DFT results

O5 Sc2 Sn1 [P21/c] by r²SCAN → E_f -3.06 eV/atom